{"compound": "MgCdZn4O6", "space_group": "P3m1", "method": "revPBE", "heat of formation [eV/atom]": -1.52}